| formula | case | functional | remark | Al 2p3/2 binding energy (referenced to the vacuum level of the adsorbate-free surface, calibrated to one measured line) [eV] |
|---|---|---|---|---|
| pristine surface of amorphous Al$_2$O$_3$ | surface Al atom (bonded to 5 O; 2.4 Å below the adsorbate-free surface's top heavy atom) beside reacted AlMe3 (split into C2H6Al (on Al and O) and CH3 (on Al)), coverage 0.90 × 10¹⁴ cm⁻² | PBEsol ΔSCF on r2SCAN+rVV10 geometries | its lab check passed, but had no case like this; one small patch, and a learned potential made the glass; its calibration, in a metal, may not carry over; other products may be lower | 79.77 |